Crystal, Space group, Case, Method, Remark, Result
dissociative electron attachment to gas-phase ZrOI2 yielding ZrOI⁻ + I, -, -, ωB97M-V//ωB97X-D3(BJ), "not checked against measurements; includes a large, rough spin-orbit shift; spin-contaminated", thermochemical threshold at 0 K 1.97 eV
low-density a-SiO2, -, "one Kr atom, at one cell's bottleneck, in a ring of 8 Si and 8 O atoms, centred 2.72 Å from the nearest atom of the undisturbed glass, closest contact Kr to O 2.95 Å", r2SCAN+rVV10, the glass is a bond-switching model, jump distance 5.4 Å; maximum net host-atom displacement Δr_max for the jump 0.1 Å; single-hop migration barrier from the shallower site (coarser settings) 0.43 eV; activation energy for that single hop out of the deeper well (coarser computational settings) 0.45 eV
reaction MoO2Cl2(g) + 2 NH3(g) → Mo(s) + N2(g) + 2 HCl(g) + 2 H2O(g), -, -, CCSD(T) with measured sublimation enthalpies, -, ΔH(298 K) of reaction 0.28 eV
Hf2Si, I4/mcm, "(111) top surface, current in that plane and perpendicular to [10-1], single crystal with fully diffuse surfaces", r2SCAN + a Boltzmann size-effect model, not checked against measurements; its bulk resistivity comes from a calculation that missed its lab check, "film resistivity ρ at t = 5 nm, T = 295 K 60.1 μΩ cm; film resistivity ρ at t = 10 nm, T = 295 K 45.8 μΩ cm; film resistivity ρ at t = 20 nm, T = 295 K 38.0 μΩ cm"
SiO2 on polar-face GaN, -, O atom (bonded to 1 Si at 1.56 Å and 1 Ga at 1.78 Å with an angle of 143°; 5.1 Å from the defect's centre; 1.7 Å into the amorphous SiO2 from the interface at the N face (000-1) of GaN) at interstitial H (charge -1; 3.7 Å into the amorphous SiO2 from the interface at the N face (000-1) of GaN) in a stack, HSE06 hybrid DFT, one small model of the interface, "oxygen partial atomic charge (IAO scheme, ground state) -0.88 e"
"Cl-substituted hydroxylated β-Ga2O3(010) (0.7 OH/nm² replaced, out of 5.8 terminal and 5.8 bridging OH/nm²)", -, 1.37 nm² cell, r2SCAN+rVV10, -, "VBM of the upper half of the slab vs. vacuum -7.24 eV; lowest empty level of the top half of the slab, measured from vacuum -3.76 eV"
amorphous InGaZnO4 quenched at 270 K/ps, -, "O atom (bonded to 2 In and 1 Ga at 1.81 to 2.09 Å), defect-free, quenched sample 4", HSE06 on r2SCAN geometries, such values missed their lab check; a learned potential made the glass, C_Q(¹⁷O) 4.73 MHz
the aqueous oxidation of the Si-Ge bond of Si(GeH3)2F-GeH3 (a cluster model of SiGe) by H2O2, -, "3 further explicit waters, etchant at 1 mol/L, multistep oxidation", r2SCAN-D4/SMD//B3LYP-D4, this method missed its lab check, "G(reactant complex) − G(separated reactants) at 25 °C 27.9 kJ/mol; relative Gibbs energy of the intermediate adduct (25 °C, separated reactants taken as zero) 44.6 kJ/mol; G_rel of TS2 (Ge–O formation, Si–Ge and O–O scission, 25 °C, zero at isolated reactants) 54.6 kJ/mol; Gibbs free energy change from the separated reactants to the product complex at 25 °C -414.6 kJ/mol"
isolated neutral Xe–Ta atom pair, -, "lowest electronic state found, relative to the separate atoms", scalar-relativistic ωB97M-V, not checked against measurements, interatomic potential energy U(r) at r = 0.4 Å 8456.0 eV; interatomic potential energy U(r) at r = 0.45 Å 5842.3 eV; interatomic potential energy U(r) at r = 0.5 Å 4173.3 eV; interatomic potential energy U(r) at r = 0.6 Å 2288.8 eV; interatomic potential energy U(r) at r = 0.7 Å 1313.4 eV; interatomic potential energy U(r) at r = 0.8 Å 781.7 eV
bare Ru(0001), -, "Cl atom (bonded to 3 Ru of the surface) of the adsorbed product of the step TiCl4 → TiCl3* + Cl*, coverage 0.99 per nm²", RPBE ΔSCF on r2SCAN+rVV10 geometries, not checked against measurements; the product may have lower forms, Cl 2p3/2 binding energy shift relative to Cl bonded to Ti in gas-phase TiCl4 (work function of the adsorbate-free surface added) -2.07 eV
gas-phase reaction AlCl2(OH) → AlCl2 + OH, -, -, CCSD(T)//PBE0-D3(BJ), not checked against measurements, bond dissociation enthalpy at 298 K 532.1 kJ/mol
neutral Ru atom interacting with a second neutral Ru atom in vacuum, -, "lowest electronic state found, relative to the separate atoms", scalar-relativistic MP2, "not checked against measurements; less sure, as one determinant describes the pair poorly; far from CCSD(T), as second order isn't enough", interatomic potential energy U(r) at r = 1.4 Å 16.39 eV
InAl7N8, Cm, "Ge dopant on an In site, an ordered alloy, with the pure elements as reservoirs", rev-vdW-DF2 with HSE06 band edges, not checked against measurements, defect formation enthalpy with the Fermi energy at midgap -1.42 eV; q minimizing the formation energy E_f(q) at E_F = E_g/2 above the VBM 1 e
electron-impact dissociative attachment of AlCl3 gas forming AlCl2 and Cl⁻, -, -, B2GP-PLYP-D3(BJ)//ωB97X-D3(BJ), not checked against measurements, thermochemical threshold at 0 K 1.37 eV
wurtzite GaN, -, "Mn dopant on a Ga site, charge 0, spin 2, about C3v symmetry, nucleus: Ga with 4 N at 1.93 to 1.96 Å, 3.19 Å from the atom with the most spin, mean of 6 alike", HSE06 hybrid DFT, the isotropic part lacks core polarization, principal value of A(⁶⁹Ga) closest to zero 11.4 MHz; ⁶⁹Ga A-tensor eigenvalue of intermediate magnitude 12.4 MHz; largest-magnitude principal value of the ⁶⁹Ga hyperfine tensor 14.6 MHz
the reaction Ir(acac)(CO)2* → Ir(acac)(CO)* + CO* on Al/Ir-terminated IrAl(110), -, acac: acetylacetonate, rev-vdW-DF2, -, "Ir-C bond length in the transition state (breaking bond) 3.19 Å; magnitude of the TS imaginary frequency with the slab atoms held fixed 21 cm-1; Q_ads^TS (Bader, net) -0.94 e; zero-point vibrational energy correction to the forward reaction barrier -0.02 eV"
amorphous Si3N4 with 4.3 NH2 and 4.3 NH per nm², -, "(cyclopentadienyl)tris(dimethylamido)hafnium adsorbed on a full inhibitor layer of pivalic acid (bound by tBuCOOH + NH2* → C5H9O2* + NH3; 3.4 per nm²), 1.16 nm² cell, gas at 10 Pa", transition-state theory on r2SCAN+rVV10, not checked against measurements; one patch of a glass that a learned potential made; the slab has a lower form; with estimated vibrations, "base-10 logarithm of the equilibrium fractional coverage of the intact adsorbate at 250 °C, without reactions -8.9"
"unsupported 6-cation-layer slab model of the (11-20) surface of α-Al2O3 (corundum, R-3c)", -, "indexed on a 4.8 × 4.8 × 13.0 Å cell, with 1 H2O taken up on each face per 36 Å² cell", LDA on r2SCAN+rVV10 geometries, not checked against measurements; sensitive to the arrangement of H, unsigned vacuum potential jump ΔV_vac between opposite faces 0.00 eV
adsorbed NH2 on Si(111):H with every surface Si site bearing one H, -, "coverage 0.87 per nm², intact", HSE06-D3//r2SCAN+rVV10, "not checked against measurements; at best metastable, as a reacted form is lower in r2SCAN+rVV10; a bond of the surface opens", E_ads (negative for stable adsorption) -1.22 eV
polar orthorhombic (Pca21) ZrO2 with Mg on 6.25% of the cation sites and compensating vacancies on 3.12% of the O sites, -, "(001) film at 0% biaxial strain, one quasi-random Zr30Mg2O62 cell", DFT (PBEsol), not checked against measurements; linear only in small fields, "average low-frequency dielectric constant at constant strain 31.2; through-thickness static dielectric constant at fixed strain 42.7; static dielectric constant along the long a axis at fixed strain 22.1; strain-clamped static dielectric constant ε_bb 28.7; ε_c at fixed strain (static, polar axis) 42.7"
"AlCl3 on aminated monoclinic-phase HfO2(001), 3.8 μ₂-NH2 and 3.8 μ₂-OH per nm²", -, "coverage 0.95 per nm², intact", HSE06-D3//r2SCAN+rVV10, "not checked against measurements; the surface is metastable, as it has a lower form", E(adsorbate/surface) − E(surface) − ½E(Al2Cl6) -2.09 eV
TaN, P-62m, "one O atom captured by the Ta monovacancy, the lowest of the inequivalent Ta sites, O next to 3 Ta and 6 N", r2SCAN meta-GGA, -, shortest O-Ta interatomic distance 1.97 Å; shortest O-N interatomic distance 2.41 Å; O offset from the closest perfect-lattice Ta position (a vacancy) 1.93 Å
free-standing wurtzite (P6_3mc) AlN(0001) slab with 10 cation layers, -, "2×2 cell, with 1 × (N³⁻ added on the positive face and N³⁻ taken off on the negative face) per 33 Å² cell", PBEsol on r2SCAN+rVV10 geometries, "not checked against measurements; unsure, as the film's gap is nearly or fully closed in r2SCAN+rVV10", "surface formation energy (mean of both faces) 3.21 J/m^2; energy referenced to the bulk hexagonal wurtzite (P63mc) crystal 334.1 meV per cation; energy change relative to the bare film per pair of surface charges added (negative = favorable) -2.203 eV; difference in vacuum energy level, positively poled face minus negatively poled face -0.18 eV"
am-In2O3, -, "In atom (bonded to 6 O; 3.98 Å from the defect) at interstitial H (charge -1; as a hydroxyl; nearest metals In at 2.5 Å, In at 2.5 Å, In at 2.6 Å, In at 2.8 Å and In at 2.8 Å)", HSE06 on r2SCAN geometries, "such values missed their lab check, which had only other elements; a learned potential made the glass; it may ionize in a larger cell; metals trap two of the electrons, and in HSE06 such forms are almost never as stable as charge +1; includes a lasting rearrangement of the glass", ¹¹⁵In NQCC (C_Q) -230 MHz
Rh2Ga9, P21/c, "r2SCAN structure, axes b < a < c", HSE06 + Boltzmann transport with a constant mean free path, the same calculation in r2SCAN missed its lab check, apparent charge-carrier density from the modulus of the mean Hall constant at 295 K 3.04 ×10²² cm⁻³; μ_H/λ at 295 K (mean free path λ in nm) 0.744 cm²/(V s)
bare W(110), -, "surface W atom (bonded to 10 W, and to O of the adsorbate; 0.1 Å above the adsorbate-free surface's top heavy atom) beside intact adsorbed BuOH, coverage 0.88 per nm²", r2SCAN+rVV10, -, shortest W–W bond 2.75 Å; longest W–W bond length 3.19 Å; W–O bond length to the adsorbate 2.20 Å
Hf2Si2O5N2 in non-crystalline form, -, "reaction Hf-N + H2O → Hf-OH + H-N of one molecule with one Hf-N bond, at one 2.17 Å bond picked as typical, with the attacked Hf bonded to 3 N and 5 O, and the leaving N to 1 Si and 3 Hf at angles of 90°, 109° and 125° to the bond, with the molecule beside it, before it reacts", r2SCAN+rVV10, a learned potential made the glass; other bonds change too, atoms-in-molecules (AIM) charge on the Hf undergoing attack 2.54 e; AIM charge on the departing nitrogen atom -1.96 e; q_Bader(O of the molecule) -1.36 e; Bader charge on the transferred H atom 0.64 e
clean copper (111) surface, -, "ordered monolayer of the phosphonic acid C8H19O3P (R-PO(OH)2 → RPO3H* + ½ H2, R = octyl), 3.64 molecules per nm², 1 per cell", rev-vdW-DF2, not checked against measurements, reaction energy per molecule relative to the uncoated surface and gas-phase molecules (negative = favorable) -1.89 eV; monolayer formation energy per unit area from the uncoated surface and the gas (negative if favourable) -6.9 eV/nm²; WF of the uncoated surface 5.07 eV
splitting of SiFN(CH3)2* into N(CH3)2* and SiF* on the TaSi2(10-12) surface with silicon as the outermost layer, -, -, RPBE//rev-vdW-DF2, -, reaction barrier measured from the adsorbed reactant 0.30 eV
wurtzite-type GaN with scandium substituted on 25% of the cation sites, -, "(0001) film at -2% biaxial strain, one quasi-random Ga36Sc12N48 cell", DFT-LDA, not checked against measurements, "open-circuit LA velocity along c, v_L^D 7.63 km/s"
4H-SiC, -, "diffusion of Si-site B via Si vacancies, path: the lowest for long-range travel within one plane, charge -2", DFT (PBEsol), the pair may not be bound; not checked against measurements, E_mig 3.27 eV
reaction of adsorbed H2 with adsorbed F to give adsorbed HF and adsorbed H on the (100) surface of TiN terminated by both N and Ti, -, -, rev-vdW-DF2, this method missed its lab check; freeing the products takes more than this barrier; DFT didn't follow the whole path; a reactant or product has no intact minimum, activation energy relative to the separately adsorbed reactants 1.48 eV